Simulation summary

La2O (Fd-3m); r2SCAN meta-GGA; shear modulus of elasticity 21 GPa; Young's modulus 55 GPa